Calculated properties

[scalar-relativistic r2SCAN] Sr–Mo pair (neutral atoms, isolated), putative electronic ground state (remark: the basis may hold a barely bound electron too tightly): HOMO eigenvalue at an interatomic distance of 0.35 Å = -0.43 eV